Calculated properties

At the HSE level, an adatom of Au on free-standing monolayer MoS2 (2H) under 2% biaxial compression (remark: not checked against measurements) shows a defect formation energy in the neutral charge state, with the Au chemical potential set by fcc Au of 2.49 eV.
According to r2SCAN+rVV10, Se-substitutional Bi in freestanding ML 2H-WSe2 (remark: not checked against measurements) has a formation energy of the neutral defect relative to solid Bi and solid Se of 2.61 eV.
According to r2SCAN+rVV10, Ag adsorbed on free-standing single-layer 2H-WS2 (remark: not checked against measurements) has a defect formation energy in the neutral charge state, with the Ag chemical potential set by fcc Ag of 2.45 eV.
According to rev-vdW-DF2, Se-substitutional Fe in freestanding ML 2H-MoSe2 (remark: a lower bound, as the guest's own compounds aren't counted; not checked against measurements) has an E^f(q = 0) at the Mo-rich limit, Fe chemical potential set by bulk bcc Fe of 3.00 eV and an E^f(q = 0) at the Se-rich limit, Fe chemical potential set by bulk bcc Fe of 3.92 eV.